Rh-Pt-Bi compound RhPt2Bi4 (space group C2/m), neutral Rh antisite on the Bi site (5-fold site), 28-atom simulation cell, with respect to the elemental phases; PET-OMAD-S (machine-learned potential); formation energy 2.40 eV
Ru-Co-Ni-Al compound Ru2Co2NiAl5, (11-20) slab, ~8 Å thick, indexed on the ordered crystal's axes; HISS; density of states within about 0.2 eV of the Fermi level 0.298 states/eV per atom
Ni2Au2In (space group C2/c), Sn substituting for In, 1 in 6; vdW-DF2 (remark: doubtful: it includes the strain energy of another functional's geometry); substitution energy 0.16 eV
cesium ytterbium sulfide (CsYbS2) (space group R-3m), (11-20) surface plane, film thickness 7.9 Å; DFT (PBEsol); surface energy 0.55 J/m2